{"compound": "BaCaPt2Ga4", "space_group": "Amm2", "method": "r2SCAN", "elastic constant (C44) [GPa]": 16.4, "elastic constant (C55) [GPa]": 22.0, "elastic constant (C66) [GPa]": 52.9}
{"compound": "triclinic AuAsAt", "space_group": "P1̄, No. 2", "method": "r2SCAN+rVV10", "hole density of states mass [m_e]": 0.97, "effective density of valence states at 300 K [per cm³]": 2.4e+19, "distance to the next valence band [eV]": 0.65}
{"compound": "trigonal RbPbTmCl₆ (rubidium lead thulium chloride)", "space_group": "P312, No. 149", "method": "r2SCAN+rVV10", "remark": "4f levels left out", "energy above hull [meV/atom]": 42, "density [g/cm³]": 3.74, "formation energy with spin-orbit coupling [eV/atom]": -2.164}
{"compound": "Mg2In9Ga", "space_group": "P4/mmm", "method": "r2SCAN", "states at the Fermi level per eV per atom of its element (In 5s)": 0.13, "states at the Fermi level per eV per atom of its element (In 5p)": 0.29, "states at the Fermi level per eV per atom of its element (Ga 4s)": 0.15, "states at the Fermi level per eV per atom of its element (Ga 4p)": 0.31}